Calculated properties

According to r2SCAN meta-GGA, Ra2Ti3Nb4O18 (P21/c) has a volume of 13.0 Å³ per atom. At the rev-vdW-DF2 level, the (2 0 -1) facet of TaSe3 (tantalum selenide) (P2_1/m, No. 11) shows a work function of 5.41 eV. According to G₀W₀@r²SCAN (with r²SCAN's spin-orbit coupling added), double perovskite Sr2AlTaO6 (Fm-3m, No. 225) has a calculated least direct gap by G0W0 with spin-orbit coupling of 5.86 eV and a calculated excess of the least direct gap over the band gap by G0W0 with spin-orbit coupling of 0.00 eV. At the r2SCAN meta-GGA level, the (1 0 1) facet of V9Fe3Ga4 intermetallic (Pm, No. 6) shows a surface energy of 2.29 J/m². At the r2SCAN meta-GGA level, the (001) surface of Cs2Zn3SnP4 (Ibam) shows an ionization potential of 1.65 eV. According to r²SCAN+rVV10, Sr3Ni2Cu4P6 (strontium nickel copper phosphide) (Immm, No. 71) has a density of 5.49 g/cm³, an energy above competing phases of 37 meV/atom, a cohesive energy of 4.28 eV/atom and a states at Fermi level of 0.36 per eV per atom. At the r²SCANh level, Mg3Zn12GeSe16 (I-4m2, No. 119) shows a volume of 23.9 Å³ per atom. According to r²SCANh, Bi8Ge5O20(CO4) (I-4, No. 82) has a calculated band gap of 4.54 eV. At the r²SCAN+rVV10 level, a (1 1 0)-oriented chalcopyrite LiInSe2 surface shows a surface energy of 0.56 J/m². According to r2SCAN meta-GGA, Bi2InNbO7 (bismuth indium niobium oxide) (Imma, No. 74) has a calculated band gap of 2.38 eV. In the lab, Bi2InNbO7 (Fd-3m) shows a band gap of 2.7 eV. At the r²SCAN+rVV10 level, Zr3Cd3N (zirconium cadmium nitride) (Fd-3m, No. 227) shows a density of 8.15 g/cm³, an energy above competing phases of 13 meV/atom, a cohesive energy of 4.52 eV/atom and a states at Fermi level of 0.73 per eV per atom. According to r²SCAN+U, MgZnNiTi3O9 (P3) has a bulk modulus of 191 GPa.